Computed values

When ZnTe (F-43m) with P on 3.12% of the Te sites (5.6×10²⁰ cm⁻³) (periodic array of neutral dopants, at the undoped r2SCAN+rVV10 lattice) is calculated with DFT (r2SCAN) (remark: not checked against measurements), the (E_VBM − EF)_SOC − (E_VBM − EF)_noSOC for the rigid-band pristine host with the same number of holes is 0.132 eV. We ran DFT (r2SCAN) on As-site-doped InAs (F-43m) with 5.6×10²⁰ Sn atoms per cm³ (3.12% of that sublattice) (periodically repeated neutral impurities, r2SCAN+rVV10 lattice of the pure host) (remark: not checked against measurements) and found that its (E_VBM − EF)_SOC − (E_VBM − EF)_noSOC for the rigid-band pristine host with the same number of holes is 0.095 eV. When AlAs (F-43m) with 6.25% of the Al atoms replaced by Mg (1.4×10²¹ cm⁻³) (periodic arrangement of neutral dopant atoms, cell size and shape as in the undoped r2SCAN bulk) is calculated with DFT (r2SCAN) (remark: not checked against measurements), the (E_VBM − EF)_SOC − (E_VBM − EF)_noSOC for the rigid-band pristine host with the same number of holes is 0.087 eV. We ran DFT (r2SCAN) on the P6₃mc phase of GaN with 1.39% of its nitrogen atoms replaced by chlorine (6.1×10²⁰ cm⁻³) (periodic arrangement of neutral dopant atoms, cell size and shape as in the undoped r2SCAN bulk) (remark: not checked against measurements) and found that its change in Fermi level penetration into the conduction band caused by the spin–orbit interaction (undoped host, rigid-band model, matched electron concentration) is 0.000 eV. When iodine-doped cubic ZnS (space group F-43m), 1.56% S-site substitution, 4.0×10²⁰ cm⁻³ (periodic arrangement of neutral dopant atoms, cell size and shape as in the undoped r2SCAN bulk) is calculated with DFT (r2SCAN) (remark: not checked against measurements), the change in Fermi level penetration into the conduction band caused by the spin–orbit interaction (undoped host, rigid-band model, matched electron concentration) is 0.000 eV. We ran DFT (r2SCAN) on Sb-site-doped GaSb (F-43m) with 2.7×10²⁰ Se atoms per cm³ (1.56% of that sublattice) (periodically repeated neutral impurities, r2SCAN+rVV10 lattice of the pure host) (remark: not checked against measurements) and found that its change in Fermi level penetration into the conduction band caused by the spin–orbit interaction (undoped host, rigid-band model, matched electron concentration) is -0.004 eV. We ran DFT (r2SCAN) on Al-site-doped AlP (F-43m) with 7.6×10²⁰ Zn atoms per cm³ (3.12% of that sublattice) (periodic arrangement of neutral dopant atoms, cell size and shape as in the undoped r2SCAN bulk) (remark: not checked against measurements) and found that its (E_VBM − EF)_SOC − (E_VBM − EF)_noSOC for the rigid-band pristine host with the same number of holes is 0.019 eV. We ran DFT (r2SCAN) on cubic BN (F-43m) with Be at 1.56% of the B positions and a dopant density of 1.3 × 10²¹ /cm³ (periodic arrangement of neutral dopant atoms, cell size and shape as in the undoped r2SCAN bulk) (remark: not checked against measurements) and found that its (E_VBM − EF)_SOC − (E_VBM − EF)_noSOC for the rigid-band pristine host with the same number of holes is 0.007 eV. When GaAlAs2 (P-4m2) with Zn on 6.25% of the Al sites (6.8×10²⁰ cm⁻³) (ordered alloy, periodic array of neutral dopants, at the undoped r2SCAN lattice) is calculated with DFT (r2SCAN) (remark: not checked against measurements), the (E_VBM − EF)_SOC − (E_VBM − EF)_noSOC for the rigid-band pristine host with the same number of holes is 0.087 eV.